Calculations on FeGa8(BF3)(BF4)7 [P1] with r2SCAN yield an average volume per atom of 15.3 Å3/atom.
With LDA, we obtain for Zr5N6 [C2/m] an average volume per atom of 12.4 Å3/atom.